When Cs2CdO2 (I4/mmm) is calculated with DFT (PBEsol), the elastic stiffness constant C<sub>33</sub> is 57.44 GPa, the elastic stiffness constant C<sub>44</sub> is 7.11 GPa, the Poisson's ratio ν<sub>H</sub> in the Hill approximation is 0.338, the longitudinal sound velocity v<sub>l</sub> (polycrystalline) is 2.713 km s⁻¹, the transverse acoustic velocity v<sub>T</sub> in polycrystalline form is 1.341 km s⁻¹ and the elastic Debye temperature θ<sub>D</sub> is 148.2 K.